Q: What does r2SCAN+rVV10 give for glassy 24.2La2O3-46TiO2-29.8SiO2 (mol%) (remark: a learned potential made the glass)?
A: The material density is 4.67 g/cm^3.

Task: estimate the HSE06 result for a Pd-for-Y substitution in glassy Y40O60 (mean value for the sites sampled) (remark: this method missed its lab check; a learned potential made the glass).
Answer: E_t − E_V, vertical transition -1 → -2 4.92 eV, E_CBM − ε_vert(-1→-2) 0.27 eV, E_t − E_V, vertical transition -2 → -1 1.63 eV, E_CBM − ε_vert(-2→-1) 3.56 eV, E_t − E_V, vertical transition -3 → -2 1.84 eV and E_CBM − ε_vert(-3→-2) 3.36 eV